Calculated properties

Sn₃S₂Se₄ [R3, no. 146] by GGA-PBE -> electron band mass 0.30 m₀
wurtzite tin carbide, (11-20) surface plane, H-capped slab of thickness 3.5 Å by vdW-DF-cx -> E_vac − E_VBM 5.49 eV